{"formula": "TiS2", "case": "sheet, +3% biaxial strain in its plane", "xc": "DFT (LDA)", "ionisation energy [eV]": 6.0}
{"formula": "ordered In0.75Ga0.25Te", "case": "nanosheet, uniaxial strain ε_xx = +0.75%, x ∥ shortest lattice vector", "xc": "DFT-r2SCAN", "remark": "doubtful", "ionisation energy [eV]": 5.6}
{"formula": "ordered PtS0.5Se1.5", "case": "nanosheet", "xc": "HSE03", "remark": "doubtful", "ionisation energy [eV]": 6.4}
{"formula": "Bi1 Ge1 S4 Sb1", "case": "nanosheet", "xc": "DFT-HSE06", "remark": "doubtful", "ionisation energy [eV]": 6.5}
{"formula": "In1 S1", "case": "nanosheet", "xc": "DFT-PBEsol", "ionisation energy [eV]": 6.4}
{"formula": "Sn2SeTe", "case": "sheet", "xc": "DFT (LDA)", "ionisation energy [eV]": 4.1}
{"formula": "Bi1 Ge1 Sc1 Te4", "case": "nanosheet, +1% in-plane biaxial strain", "xc": "DFT-HSE06", "remark": "doubtful", "ionisation energy [eV]": 6.2}